crystal, space group, system, theory, remark, added thermal resistivity at 300 K [m K/kW]
beta-Si₃N₄, P6₃/m, "arsenic at an interstitial site, q = +2, S = 1/2, no electron-phonon scattering, defect density 1e20 cm⁻³, orientational average", HSE06 (partly with r2SCAN force constants) + T-matrix and Boltzmann transport, "the same calculation in r2SCAN missed its lab check on dopants that give free carriers; the defect's scattering is probably a little low; leaves out scattering by the defect's spin or reorientation; this method makes the pure crystal's conductivity far too high; rough, as an atom is too loosely held to be harmonic", 3.4